Computed values

According to r²SCAN, BaPbS2 (P21/c, monoclinic) has a mean distance from Pb to its 3 nearest neighbours of 2.765 Å.
At the GGA-PBE level, PbSi3C3Sn (Pm, monoclinic) shows a mean distance from Pb to its 3 nearest neighbours of 3.013 Å.
At the GGA-PBE level, BaPbSO5 (Cm, monoclinic) shows a mean distance from Pb to its 3 nearest neighbours of 2.334 Å.